Computed values

| Formula | Space group | Functional | Result | lab value |
|---|---|---|---|---|
| Pb3SnO | Pm-3m | MACE-MPA-0 (machine-learned potential) | arithmetic mean of the Voigt and Reuss shear moduli 17.33 GPa; modulus of elasticity (Hill average) 47.69 GPa; elastic modulus C11 98.35 GPa; elastic modulus C12 47.22 GPa; elastic modulus C44 13.29 GPa; polycrystalline Poisson's ratio ν (Hill average) 0.376 | - |
| SiC | No. 156 | DFT (PBE) | arithmetic mean of the Voigt and Reuss shear moduli 186.1 GPa; modulus of elasticity (Hill average) 432.3 GPa; elastic modulus C11 491.3 GPa; elastic modulus C12 98.35 GPa; elastic modulus C13 50.57 GPa | SiC (phase not stated): shear modulus 181 GPa (sublimed, 3.157 g/cm3), Young's modulus 450 GPa (ceramic, 298 K) |